Calculated properties

According to r²SCAN, a substitutional lithium impurity (Li$_{\mathrm{C}}$) in carbon (Fd-3m, #227) (q = +1, 2 unpaired spins, Li relaxed off-site) (remark: rough, as an atom is too loosely held to be harmonic) has a spring constant for stretching between lithium and each of the 3 closest carbon atoms adjacent to it or to its initial position of 13.9 eV/Å² and a longitudinal spring constant between lithium and its 4th nearest carbon atom among the neighbors of its relaxed and initial positions of 2.2 eV/Å².